Simulation summary

formula  case  method  rise of the SiF (at 101.8 fs) [Å]  rise of the SiF (at 128.8 fs) [Å]
H-passivated Si(100)-2×1 (one H on every dimer atom) after H-to-F exchange at an areal density of 1.7 nm⁻²  recoil ejection of SiF from the surface, COM kick to SiF along the outward normal, E_recoil = 8.683 eV, 3 Si-Si bonds to slab, group's Si at depth 1.51 Å from topmost atom, A_cell = 1.18 nm², T = 0 K, one run  r2SCAN molecular dynamics  3.52  4.02